elementary step CHOH* + * → HCO* + H* on tetragonal WSi₂(112) with Si termination
functional: rev-vdW-DF2
remark: not checked against measurements; the surface itself rearranges
reaction energy at infinite separation of the adsorbed species: -0.66 eV

CH₃CH₂C(ads) → CH₃CHC(ads) + H(ads) on Si-terminated IrSi(011) (axes b < a < c)
functional: optB88-vdW//rev-vdW-DF2
remark: not checked against measurements
reaction energy at infinite separation of the adsorbed species: 0.00 eV

reaction RuO(MeCp)* → RuO* + (MeCp)* on Ru(0001)
functional: RPBE//rev-vdW-DF2
remark: this method puts whole depositions too far uphill
reaction energy at infinite separation of the adsorbed species: 0.26 eV

H₂O + F → HF + OH reaction with all species adsorbed on Mo(321)
functional: optB88-vdW//rev-vdW-DF2
remark: not checked against measurements
reaction energy at infinite separation of the adsorbed species: 0.43 eV

SiClF₂(ads) → SiF₂(ads) + Cl(ads) on Si-terminated PtSi(011) (axes b < a < c)
functional: r2SCAN+rVV10//rev-vdW-DF2
remark: not checked against measurements
reaction energy at infinite separation of the adsorbed species: -0.27 eV

amorphous SiO2 of ordinary density, built by bond switching, reaction Si-O + H2O → Si-OH + H-O of one molecule with one Si-O bond, at one 1.64 Å bond picked for a low product, with the attacked Si bonded to 4 O, and the leaving O to 2 Si at an angle of 143° to the bond
functional: rev-vdW-DF2 on r2SCAN+rVV10 geometries
remark: the same calculation in r2SCAN+rVV10 missed its lab check on reaction energies; the glass is a bond-switching model
overall reaction energy from the free gas molecule and guest-free glass to the product (negative if downhill): -0.74 eV

a-Si₃N₄ with 4.3 NH₂/nm² and 4.3 NH/nm², reaction EtOH → OEt* + H* (by O-H scission, opening one of the surface's Si-N bonds; EtOH = ethanol), 1.16 nm² supercell
functional: r2SCAN+rVV10
remark: not checked against measurements; its edge-sharing tetrahedra may be unusually reactive; one patch of a glass that a learned potential made; the slab has a lower form
energy of the adsorbed products relative to the separated reactants, with surface annealing: -1.10 eV

elementary step MoI₄(ads) + Si(ads) → MoI₃(ads) + SiI(ads) on the Si-terminated (110) surface of Mo₅Si₃
functional: optB88-vdW//rev-vdW-DF2
remark: this method puts whole depositions too far uphill
reaction energy at infinite separation of the adsorbed species: -1.90 eV